Calculated properties

We ran MACE-MPA-0 (machine-learned potential) on BaSrBi2O2Te3 [Cm] and found that its shear modulus (Hill average) is 16.67 GPa, its Young's modulus (Hill average) is 41.75 GPa, its Poisson's ratio (Hill average) is 0.253, its longitudinal speed of sound in a polycrystal is 2.807 km/s, its transverse speed of sound in a polycrystal is 1.615 km/s and its elastic Debye temperature is 170.8 K.

We ran HSE06 on Sc3In3AlN7 [R3m] (remark: doubtful: the step to a band edge, which was taken from another method's bands, may not hold here) and found that its calculated band gap is 1.75 eV.

We ran LDA on WTa2Pt [P4/mmm] and found that its volume is 16.1 Å³ per atom.

When K2NbRuO6 [P4/mmm] is calculated with MACE-MPA-0 (machine-learned potential), the formation energy is -1.94 eV per atom.

When 2H-VSe2 [P63/mmc] is calculated with LDA, the net magnetic moment is 0.16 μB per atom.

We ran HSE06 on K4Au4Se2TeS [Imm2] and found that its volume is 32.3 Å³ per atom.

When CuNiSb [F-43m] is calculated with PBEsol+DMFT, the largest lasting moment of a d shell in the paramagnet is 0.053 μB, the largest instantaneous moment of a d shell is 0.942 μB and the mass enhancement of the quasiparticles is 1.151.

We ran PET-MAD-S 1.6 (machine-learned potential) on CdHg3SSeTe2 [Cm] and found that its shear modulus (Hill average) is 12.63 GPa, its Young's modulus (Hill average) is 34.59 GPa, its Poisson's ratio (Hill average) is 0.369, its longitudinal speed of sound in a polycrystal is 2.922 km/s, its transverse speed of sound in a polycrystal is 1.331 km/s and its elastic Debye temperature is 141.5 K.